clean AlAs(110), reaction Te (adatom) + As (top layer) → Te (top layer) + As (adatom) (incorporation of an adatom), 1.36 nm² cell; HSE06-D3(BJ)//r2SCAN+rVV10 (remark: its k-points omit Γ, so the gap may be too wide); computed gap of the thin slab with its surface states (with Te as an adatom): 2.06 eV; highest occupied level of the slab (with Te as an adatom, relative to vacuum): -5.84 eV; lowest unoccupied level of the slab (with Te as an adatom, relative to vacuum): -3.78 eV; computed gap of the thin slab with its surface states (with Te in the top layer, and the As atom that it displaced as an adatom nearby): 1.86 eV; highest occupied level of the slab (with Te in the top layer, and the As atom that it displaced as an adatom nearby, relative to vacuum): -5.66 eV; lowest unoccupied level of the slab (with Te in the top layer, and the As atom that it displaced as an adatom nearby, relative to vacuum): -3.80 eV
H-terminated Ge(111) (one H per surface Ge atom), etch step (*Ge)3GeCl + HCl(g) → (*Ge)2GeCl2 + *GeH (HCl breaking the Ge-Ge back bond), supercell cross-section 1.25 nm²; r2SCAN+rVV10 (remark: its k-points omit Γ, so the gap may be too wide); computed energy gap Eg of the thin slab with its surface states prior to the reaction: 1.48 eV; computed gap between the highest occupied and lowest unoccupied levels of the thin slab at the TS, including surface states: 1.12 eV; computed electronic gap of the thin slab model with surface-bound products, counting surface states: 1.52 eV
α-cristobalite SiO2(101) surface with a coverage of 4.9 Cl/nm², etch step (*O)3SiCl + HF(g) → (*O)2SiClF + *OH (HF breaking the Si-O back bond), supercell cross-section 1.63 nm²; HSE06-D3(BJ)//r2SCAN+rVV10; computed energy gap Eg of the thin slab with its surface states prior to the reaction: 7.76 eV; highest occupied level of the slab relative to the vacuum level before reaction: -9.27 eV; E_LUMO (slab, before reaction, vs. vacuum): -1.51 eV; computed gap between the highest occupied and lowest unoccupied levels of the thin slab at the TS, including surface states: 7.24 eV; computed electronic gap of the thin slab model with surface-bound products, counting surface states: 7.62 eV
Si0.5Ge0.5(100)-(2×1), with one Cl on each dimer atom, etch step (*Si)2GeCl2 → the surface without it + GeCl2(g) (GeCl2 leaving; once the site has reacted with 1 HCl), at the Ge that starts bonded to Cl at 2.17, Cl at 2.19, Si at 2.41 and Si at 2.43 Å, whose 2.43 Å bond breaks, whose 2.41 Å bond breaks, 1.22 nm² cell; HSE06-D3(BJ)//r2SCAN+rVV10 (remark: includes the strain of a crowded layer; its k-points omit Γ, so the gap may be too wide; one random arrangement of the alloy); computed energy gap Eg of the thin slab with its surface states prior to the reaction: 1.89 eV; highest occupied level of the slab relative to the vacuum level before reaction: -6.60 eV; E_LUMO (slab, before reaction, vs. vacuum): -4.71 eV; computed Eg (thin slab with surface states, after the step, any gaseous product desorbed): 0.98 eV; E_HOMO of the reacted slab (E_vac = 0, any gas product removed): -6.52 eV; lowest unoccupied energy level of the slab relative to vacuum after the reaction step and removal of any gaseous product: -5.54 eV
β-Si3N4(10-10) with 4.5 NH2 and 4.5 NH per nm², etch step (*N)3SiF + HF(g) → (*N)2SiF2 + *NH (HF breaking the Si-N back bond, with a neighbouring group of the surface as the proton's relay), 1.32 nm² cell; HSE06-D3(BJ)//r2SCAN+rVV10; computed energy gap Eg of the thin slab with its surface states prior to the reaction: 4.85 eV; highest occupied level of the slab relative to the vacuum level before reaction: -5.67 eV; E_LUMO (slab, before reaction, vs. vacuum): -0.82 eV; computed electronic gap of the thin slab model with surface-bound products, counting surface states: 4.80 eV
hydroxylated α-Al2O3(0001), with 15.3 bridging OH per nm², reaction O-H* + BF3 → O-BF2* + HF (first ligand exchange), 1.37 nm² cell; HSE06-D3(BJ)//r2SCAN+rVV10; computed initial band gap Eg of the thin slab with its surface states: 5.65 eV; highest occupied level of the slab relative to the vacuum level before the reaction: -6.33 eV; pre-reaction slab LUMO (vs. vacuum): -0.68 eV; computed thin-slab Eg including surface states after reaction and desorption of any gaseous byproduct: 5.94 eV; post-reaction HOMO level of the slab relative to E_vac (any gaseous by-product removed): -6.80 eV; slab LUMO energy relative to vacuum after the reaction step (any gaseous product removed): -0.86 eV
hydroxylated wurtzite ZnO(10-10), with 3.0 terminal OH, 3.0 bridging OH and 3.0 H2O per nm², etch step *Zn + *OH + HF(g) + H2O(g) → *Zn-F + H2O(g) + H2O(g) (HF turning OH into H2O, with H2O as the proton's relay), 1.34 nm² cell; HSE06-D3(BJ)//r2SCAN+rVV10; computed energy gap Eg of the thin slab with its surface states prior to the reaction: 3.11 eV; highest occupied level of the slab relative to the vacuum level before reaction: -6.80 eV; E_LUMO (slab, before reaction, vs. vacuum): -3.69 eV; computed gap between the highest occupied and lowest unoccupied levels of the thin slab at the TS, including surface states: 3.11 eV; computed Eg (thin slab with surface states, after the step, any gaseous product desorbed): 3.11 eV; E_HOMO of the reacted slab (E_vac = 0, any gas product removed): -7.08 eV
clean rutile-type GeO2(110), etch step *OH + *OH → *O + H2O(g) (H2O forming from OH and a neighbouring OH; once the site has reacted with 2 HF), supercell cross-section 1.07 nm²; HSE06-D3(BJ)//r2SCAN+rVV10 (remark: sensitive to the slab's thickness; the initial surface may have a lower form); computed energy gap Eg of the thin slab with its surface states prior to the reaction: 3.58 eV; highest occupied level of the slab relative to the vacuum level before reaction: -9.07 eV; E_LUMO (slab, before reaction, vs. vacuum): -5.49 eV